Calculated properties

r²SCAN run on CsSbCl4 (space group P2/c) finished: electronic permittivity by r2SCAN = 3.19
r²SCAN run on phoenicochroite (CrPb2O5) finished: electronic permittivity by r2SCAN = 4.92
r²SCAN run on Mg3Si2O9H4 (space group P31m) finished: electronic permittivity by r2SCAN = 2.45
r²SCAN run on enargite-type Cu3PS4 finished: electronic permittivity by r2SCAN = 8.65
r²SCAN run on Zn16Mg7PbS24 (space group Pm) finished: electronic permittivity by r2SCAN = 4.96
r²SCAN run on ThNa2Cl6 (space group P42/mnm) finished: electronic permittivity by r2SCAN = 2.57
r²SCAN run on MgBa2Te3 (space group Pnma) finished: electronic permittivity by r2SCAN = 5.78
r²SCAN run on chalcopyrite GaCuS2 (space group I-42d) finished: electronic permittivity by r2SCAN = 7.39; vs experiment: electronic permittivity 6.15 (298 K)